DFT-r2SCAN gives CsRbV2As4 (F-43m) (remark: without LO-TO splitting) an ω_max(Γ) of 342 cm⁻¹. PET-OMAD-S (machine-learned potential) predicts that Al3 As2 In1 Sb2 (R3m) (with the lattice vectors of InAl3P2Sb2) (remark: without LO-TO splitting) has an ω_max(Γ) of 370 cm⁻¹. DFT-PBEsol gives La1 Pt1 Si3 (I4mm) (with the lattice vectors of LaPtGe3) (remark: without LO-TO splitting) an ω_max(Γ) of 332 cm⁻¹. HISS gives Ca1 Pd1 Sn1 (P4/nmm) (remark: without LO-TO splitting) an ω_max(Γ) of 191 cm⁻¹. GFN1-xTB (tight binding) predicts that S3 Se5 W4 (P3m1) (+1.2% biaxial strain parallel to (0001)) (remark: doubtful: it relaxed to a cell whose proportions differ from the given one's by over 8%; without LO-TO splitting) has an ω_max(Γ) of 412 cm⁻¹. DFT-PBEsol predicts that Ca1 O1 S3 Y2 (Cm) (remark: without LO-TO splitting) has an ω_max(Γ) of 403 cm⁻¹. MACE-MPA-0 (machine-learned potential) gives L12-ordered Pt3Ni (strained +6.75% in shear between [110] and [001]) (remark: without LO-TO splitting) an ω_max(Γ) of 208 cm⁻¹. DFT-PBEsol predicts that C5 Cr1 Si3 Ti1 (P3m1) (remark: without LO-TO splitting) has an ω_max(Γ) of 815 cm⁻¹. HSE06+D3(BJ) predicts that Ge1 Se6 Sn2 (R-3) (remark: without LO-TO splitting) has an ω_max(Γ) of 277 cm⁻¹. HSE12s predicts that MoRuHg (I4mm) (on the lattice of MoRuAu) (remark: without LO-TO splitting) has an ω_max(Γ) of 249 cm⁻¹. DFT-r2SCAN predicts that L10 VPt (+2% biaxial strain parallel to (001)) (remark: without LO-TO splitting) has an ω_max(Γ) of 223 cm⁻¹. MACE-MPA-0 (machine-learned potential) gives Ni1 Sn1 Te2 (R-3m) (remark: without LO-TO splitting) an ω_max(Γ) of 139 cm⁻¹. DFT-HSE06 predicts that F6 Pb1 Zn1 (R-3) (uniaxial strain ∥ [1-100]: +2%) (remark: without LO-TO splitting) has an ω_max(Γ) of 584 cm⁻¹. DFT-r2SCAN gives Mg4 Rb1 Sb3 (R-3m) (remark: without LO-TO splitting) an ω_max(Γ) of 309 cm⁻¹. DFT-PBEsol predicts that Ba1 Ca1 F2 (R-3m) (remark: without LO-TO splitting) has an ω_max(Γ) of 310 cm⁻¹. DFT-PBEsol gives manganese(II) hexafluorotitanate (MnTiF6) (Fm-3m) (remark: without LO-TO splitting) an ω_max(Γ) of 616 cm⁻¹. DFT-r2SCAN gives Ag1 In1 S5 Zn3 (P1) (under 4 GPa pressure) (remark: without LO-TO splitting) an ω_max(Γ) of 369 cm⁻¹. DFT-r2SCAN gives D022 NbAl3 (I4/mmm) (-1% uniaxial strain along [100]) (remark: without LO-TO splitting) an ω_max(Γ) of 371 cm⁻¹. rVV10 gives titanium diselenide (TiSe2) (P6_3mc) (+0.8% biaxial strain parallel to (0001)) (remark: without LO-TO splitting) an ω_max(Γ) of 286 cm⁻¹. DFT-HSE06 predicts that Fe3 Ge2 Sn1 (P6/mmm) (uniaxial strain ∥ [11-20]: -1.5%) (remark: without LO-TO splitting) has an ω_max(Γ) of 310 cm⁻¹. DFT-r2SCAN gives niobium dioxide (NbO2) (Pa-3) (remark: without LO-TO splitting) an ω_max(Γ) of 544 cm⁻¹. MACE-MPA-0 (machine-learned potential) gives Cd1 In2 N4 Si1 (I-42m) (under 15 GPa pressure) (remark: without LO-TO splitting) an ω_max(Γ) of 821 cm⁻¹. DFT-HSE06 predicts that Al1 Sc1 Zr1 (I4mm) (remark: without LO-TO splitting) has an ω_max(Γ) of 283 cm⁻¹. SevenNet-0 (machine-learned potential) gives Cu1 In1 Ni1 (Imma) (remark: without LO-TO splitting) an ω_max(Γ) of 297 cm⁻¹.